Simulation summary

At the r2SCAN+rVV10 level, Sr4Sn2Se9 in Pbam, #55 shows a shortest Se–Se distance of 2.43 angstrom, a minimum Sn–Se interatomic distance of 2.53 angstrom and a minimum Sr–Se interatomic distance of 3.13 angstrom.